Calculated properties

When TiSTe (space group P-3m1) is calculated with r2SCAN+rVV10+SOC, the volume per atom is 23 Å3/atom.
We ran HSE06 on B2 AlIr (-1.5% [001] uniaxial strain) and found that its volume per atom is 13 Å3/atom.